1. the gas-phase dissociation Fe(CO)2(NO) → Fe(CO)2 + NO: CCSD(T)//ωB97X-D3(BJ) (remark: not checked against measurements; some of this molecule's thresholds have a large triples correction; spin-contaminated) energy required to break the bond at T = 0 K 2.03 eV
2. the gas-phase dissociation NbHEt4 → NbHEt3 + C2H5: PBE0-D3(BJ)//ωB97X-D3(BJ) (remark: not checked against measurements) energy required to break the bond at T = 0 K 1.84 eV
3. reaction ZrCl3(NiPr2)(g) → ZrCl3(g) + NiPr2(g): PBE0-D3(BJ)//ωB97X-D3(BJ) (remark: not checked against measurements) energy required to break the bond at T = 0 K 3.88 eV
4. gas-phase dissociation TiCl3(hmds) → TiCl2(hmds) + Cl, hmds: bis(trimethylsilyl)amido: B2GP-PLYP-D3(BJ)//ωB97X-D3(BJ) (remark: not checked against measurements) energy required to break the bond at T = 0 K 4.17 eV
5. the gas-phase dissociation GaMe(NEt2) → Ga(NEt2) + CH3: CCSD(T)//ωB97X-D3(BJ) (remark: not checked against measurements) energy required to break the bond at T = 0 K 1.08 eV
6. the gas-phase dissociation SbH(NEtMe)2 → SbH(NEtMe) + NEtMe: PBE0-D3(BJ)//ωB97X-D3(BJ) (remark: not checked against measurements) energy required to break the bond at T = 0 K 2.01 eV
7. gas-phase dissociation SeMe(tBu) → SeMe + tBu: B2GP-PLYP-D3(BJ)//ωB97X-D3(BJ) (remark: not checked against measurements) energy required to break the bond at T = 0 K 2.44 eV
8. the gas-phase dissociation RuCpH(CO) → RuCp(CO) + H: CCSD(T)//ωB97X-D3(BJ) (remark: not checked against measurements; some of this molecule's thresholds have a large triples correction) energy required to break the bond at T = 0 K 3.06 eV
9. gas-phase dissociation Mg(OH)(dmap) → Mg(dmap) + OH, dmap: 1-dimethylamino-2-propoxo: PBE0-D3(BJ)//ωB97X-D3(BJ) (remark: not checked against measurements) energy required to break the bond at T = 0 K 4.68 eV
10. gas-phase dissociation HfF4(NCMe) → HfF4 + MeCN, NCMe: acetonitrile: CCSD(T)//ωB97X-D3(BJ) (remark: not checked against measurements) energy required to break the bond at T = 0 K 0.82 eV
11. vapor-phase elimination of atomic H from TeH(NiPr2) to give Te(NiPr2): ωB97M-V//ωB97X-D3(BJ) (remark: not checked against measurements) energy required to break the bond at T = 0 K 2.44 eV
12. gas-phase dissociation PtCl2(tmeda) → PtCl(tmeda) + Cl, tmeda: tetramethylethylenediamine: ωB97M-V//ωB97X-D3(BJ) (remark: not checked against measurements) energy required to break the bond at T = 0 K 4.04 eV
13. gas-phase dissociation BH(iPr)2 → B(iPr)2 + H: r2SCAN-D4//ωB97X-D3(BJ) (remark: not checked against measurements) energy required to break the bond at T = 0 K 4.21 eV
14. the gas-phase dissociation NiH(dmamp) → Ni(dmamp) + H, dmamp: 1-dimethylamino-2-methyl-2-propoxo: r2SCAN-D4//ωB97X-D3(BJ) (remark: not checked against measurements) energy required to break the bond at T = 0 K 3.00 eV
15. mono-pyridine adduct BBr3(py) dissociating in the gas phase to BBr3 and free pyridine, py: pyridine: CCSD(T)//ωB97X-D3(BJ) (remark: not checked against measurements) energy required to break the bond at T = 0 K 1.29 eV
16. reaction Co(CO)2(NO)(PH3)(g) → Co(CO)2(NO)(g) + PH3(g): CCSD(T)//ωB97X-D3(BJ) (remark: not checked against measurements; some of this molecule's thresholds have a large triples correction) energy required to break the bond at T = 0 K 1.55 eV